Calculated properties

ωB97M-V/SMD//B3LYP-D4 gives HCl-mediated In–As bond scission in the InAs model cluster In(OH)2(H2O)-AsH2 in water (3 further explicit waters, etchant at 1 mol/L, its parts already together, a path on which the metal first binds the new group) (remark: this method missed its lab check; includes the metal's uptake of water; the metal may hold too few waters) a ΔE_elec(TS1), In–Cl forms and In–O breaks, referenced to separated reactants of -104.7 kJ mol⁻¹ and a ΔE(TS3, In–As cleavage) relative to isolated reactants of -80.1 kJ mol⁻¹.
ωB97M-V/SMD//B3LYP-D4 gives aqueous hydrolysis of the Si-O bond of SiF2-O in the ring SiF2O(SiH2O) (a cluster model of strained SiO2), assisted by H3PO4 (3 further explicit waters, etchant at 1 mol/L, associative path) (remark: this method missed its lab check; no saddle was found, so a constrained structure stands in for it) a relative electronic energy of TS1 (Si–O bond forming, separated reactants = 0) of -27.9 kJ mol⁻¹.